Simulation summary

tetragonal SnCu2MgSe4 [P-42m, No. 111], S atom occupying a Se lattice site (SSe), substitution level 1/16 / r2SCAN meta-GGA (remark: doubtful: the average over energy may be far from the value at the Fermi level itself, and can even change the other way) / density of states N(E) averaged over approximately EF ± 0.4 eV 0.205 states/eV per atom
Sc3AlGe2Se2 [I4/mmm] / DFT (PBEsol) / density of states N(E) averaged over approximately EF ± 0.4 eV 0.312 states/eV per atom / polycrystalline shear modulus in the Voigt-Reuss-Hill approximation 45.12 GPa / Young's modulus (Voigt–Reuss–Hill average) 114.5 GPa / ΔH_mix relative to Sc2GeSe (P4/mmm) and Al2GeSe (P4/mmm) 56.63 meV per atom / Poisson's ratio (Voigt–Reuss–Hill average) 0.270 / speed of sound (longitudinal, polycrystalline) 5.422 km/s
tetragonal Ga2Pd9Ta [P4/mmm, No. 123] / BEEF-vdW / density of states N(E) averaged over approximately EF ± 0.4 eV 0.456 states/eV per atom
Hf2ZrTaS8 [Cm], Se substituting for S (site 6 of 8), 1 in 16 / HSE06+D3(BJ) / density of states N(E) averaged over approximately EF ± 0.4 eV 0.212 states/eV per atom
monoclinic Zn2Ag7Ca3 [C2/m, No. 12], neutral Zn vacancy defect (VZn), 36 atoms per supercell / optPBE-vdW / density of states N(E) averaged over approximately EF ± 0.4 eV 0.484 states/eV per atom
tetragonal Pd9Y2Te [P4/mmm, No. 123], Sc atom occupying an Y lattice site (ScY), substitution level 1/4 / r2SCAN meta-GGA / density of states N(E) averaged over approximately EF ± 0.4 eV 0.463 states/eV per atom
hexagonal AgPdLa2Ge2 [P-6m2, No. 187], neutral La vacancy defect (VLa), 24 atoms per supercell / DFT (PBEsol) / density of states N(E) averaged over approximately EF ± 0.4 eV 0.728 states/eV per atom
rhombohedral GaZn3YLa3 [R3m, No. 160] / rVV10 / density of states N(E) averaged over approximately EF ± 0.4 eV 0.942 states/eV per atom
tetragonal Al8PdTi2 [P4/mmm, No. 123], Hf atom occupying a Ti lattice site (HfTi), substitution level 1/8 / r2SCAN+SOC / density of states N(E) averaged over approximately EF ± 0.4 eV 0.440 states/eV per atom
trigonal NbTaZr2Te8 [P-3m1, No. 164], neutral Te vacancy defect (VTe) (site 3 of 4), 36 atoms per supercell / r2SCAN meta-GGA / density of states N(E) averaged over approximately EF ± 0.4 eV 0.541 states/eV per atom
YPt2Ge [Pnma], Si substituting for Ge, 1 in 8 / r2SCAN+SOC / density of states N(E) averaged over approximately EF ± 0.4 eV 0.336 states/eV per atom
hexagonal CoSc6Te2 [P-62m, No. 189], neutral antisite Te on the Sc sublattice (TeSc) (13-fold site), 27 atoms per supercell / DFT-LDA / density of states N(E) averaged over approximately EF ± 0.4 eV 1.005 states/eV per atom
hcp Ru [P63/mmc], Lu substituting for Ru, 1 in 36 / HSEsol / density of states N(E) averaged over approximately EF ± 0.4 eV 0.619 states/eV per atom
hexagonal Ni3Pt3Hf2 [P6_3/mmc, No. 194], neutral Ni vacancy defect (VNi), 48 atoms per supercell / r2SCAN+rVV10 / density of states N(E) averaged over approximately EF ± 0.4 eV 0.211 states/eV per atom
trigonal ZnAuLaAs2 [P3m1, No. 156], neutral Zn vacancy defect (VZn), 45 atoms per supercell / HSE06 hybrid DFT / density of states N(E) averaged over approximately EF ± 0.4 eV 0.135 states/eV per atom
tetragonal CuMo [P4/mmm, No. 123] / DFT (PBEsol) / density of states N(E) averaged over approximately EF ± 0.4 eV 0.661 states/eV per atom
monoclinic Ga6Co5 [C2/m, No. 12], neutral Ga vacancy defect (VGa) (12-fold site), 33 atoms per supercell / HSE06 hybrid DFT / density of states N(E) averaged over approximately EF ± 0.4 eV 0.286 states/eV per atom
tetragonal Al11Hf5 [P4mm, No. 99], Zn atom occupying an Al lattice site (ZnAl) (site 2 of 7), substitution level 1/22 / HSE06 hybrid DFT / density of states N(E) averaged over approximately EF ± 0.4 eV 0.286 states/eV per atom
blue gold (In2Au), Ni atom occupying an In lattice site (NiIn), substitution level 1/16 / vdW-DF-C09 / density of states N(E) averaged over approximately EF ± 0.4 eV 0.445 states/eV per atom
tetragonal SnRu2Er [I4/mmm, No. 139] / HSE06 hybrid DFT / density of states N(E) averaged over approximately EF ± 0.4 eV 0.696 states/eV per atom / spin polarization around the Fermi energy -8.57 % / highest spin magnetic moment among all atomic sites 3.034 μ_B
tetragonal Ag2YMg [P4/mmm, No. 123] / DFT (PBEsol) / density of states N(E) averaged over approximately EF ± 0.4 eV 0.617 states/eV per atom / polycrystalline shear modulus in the Voigt-Reuss-Hill approximation 26.85 GPa / Young's modulus (Voigt–Reuss–Hill average) 71.43 GPa / C11 85.93 GPa / C12 58.19 GPa / C13 60.04 GPa
triclinic Ag3As2O8 [P-1, No. 2] / r2SCAN+SOC / density of states N(E) averaged over approximately EF ± 0.4 eV 0.318 states/eV per atom
hexagonal Mo3Cs2As3 [P-6m2, No. 187], Si atom occupying an As lattice site (SiAs) (site 2 of 2), substitution level 1/12 / HSE06 hybrid DFT / density of states N(E) averaged over approximately EF ± 0.4 eV 0.304 states/eV per atom
trigonal MoNb2SnS8 [P3m1, No. 156], neutral S vacancy defect (VS) (site 1 of 8), 36 atoms per supercell / HSE06 hybrid DFT / density of states N(E) averaged over approximately EF ± 0.4 eV 0.146 states/eV per atom / spin polarization around the Fermi energy -42.18 % / net spin magnetization integrated over the cell 2.89 μ_B / highest spin magnetic moment among all atomic sites 0.586 μ_B
monoclinic Sn2ZrTe2Se4 [Cm, No. 8] / vdW-DF2 / density of states N(E) averaged over approximately EF ± 0.4 eV 0.343 states/eV per atom
orthorhombic AuRu2Y5 [Fmmm, No. 69], neutral Ru vacancy defect (VRu) (site 1 of 2), 32 atoms per supercell / r2SCAN meta-GGA / density of states N(E) averaged over approximately EF ± 0.4 eV 0.816 states/eV per atom
Sc3RhGa2 [P4/mmm], neutral Sc-on-Ga antisite, 24-atom cell / DFT (PBEsol) / density of states N(E) averaged over approximately EF ± 0.4 eV 0.748 states/eV per atom
HfZr5TiN7 [Cm], O substituting for N (site 6 of 7), 1 in 21 / vdW-DF3-opt1 / density of states N(E) averaged over approximately EF ± 0.4 eV 0.352 states/eV per atom
hexagonal FeNi3 [P6_3/mmc, No. 194], Ru atom occupying a Fe lattice site (RuFe), substitution level 1/6 / DFT (PBEsol) / density of states N(E) averaged over approximately EF ± 0.4 eV 0.950 states/eV per atom / spin polarization around the Fermi energy -44.02 % / net spin magnetization integrated over the cell 26.31 μ_B / highest spin magnetic moment among all atomic sites 2.884 μ_B
tetragonal Au2Ca2Ba [I4/mmm, No. 139], Ga atom occupying an Au lattice site (GaAu), substitution level 1/10 / HSE03 / density of states N(E) averaged over approximately EF ± 0.4 eV 0.669 states/eV per atom
trigonal Zn8Sc3Y [P3m1, No. 156], neutral antisite Y on the Zn sublattice (YZn) (site 4 of 4), 36 atoms per supercell / r2SCAN meta-GGA / density of states N(E) averaged over approximately EF ± 0.4 eV 0.719 states/eV per atom
Ta3Nb5C4N4 [Cm], O substituting for N (site 4 of 4), 1 in 12 / HSE06 hybrid DFT / density of states N(E) averaged over approximately EF ± 0.4 eV 0.302 states/eV per atom